Mn2Fe (space group C2/m), (100) surface, 8.6 Å film by MACE-MPA-0 (machine-learned potential) -> surface energy 2.7 J/m²
orthorhombic Mg3In2Ga(010) (space group Cmmm), film 6.8 angstroms in thickness by HSEsol (remark: doubtful: it includes the strain energy of another functional's geometry) -> surface energy 0.8 J/m²
orthorhombic V3W3Mo2(100) (space group Immm), film 4.6 angstroms in thickness by PET-OMAD-S (machine-learned potential) -> surface energy 3.6 J/m²
ScNb2O6 (space group P21/c), (001) surface, 8.5 Å film by hybrid DFT (HSE06) (remark: doubtful: it includes the strain energy of another functional's geometry) -> surface energy 0.7 J/m²
orthorhombic SrPd2Sb(100) (space group Pnma), film 3.9 angstroms in thickness by hybrid DFT (HSE06) (remark: doubtful: it includes the strain energy of another functional's geometry) -> surface energy 0.9 J/m²
YTi2S4I (space group P4/mmm), (101) surface, 12.4 Å film by DFT (r2SCAN) -> surface energy 0.3 J/m²
orthorhombic CsKAgSb(110) (space group Ama2), film 7.7 angstroms in thickness by HISS (remark: doubtful: it includes the strain energy of another functional's geometry) -> surface energy 0.4 J/m²
AgInZrTe3 (space group P21/m), (010) surface, 10.2 Å film by HISS (remark: doubtful: it includes the strain energy of another functional's geometry) -> surface energy 0.4 J/m²